{"formula": "PoI4", "sg": "P-1", "case": "S substituting for I (2-fold site), 1 in 24", "xc": "rVV10", "net magnetic moment of the simulation cell (spin only) [μ_B]": 0.999, "maximum site-projected spin moment [μ_B]": 0.370}